Q: What does DFT-LDA give for Sc2SeS (R3m) (remark: doubtful: it includes the strain energy of another functional's geometry)?
A: The ΔEf is -2.0 eV atom⁻¹.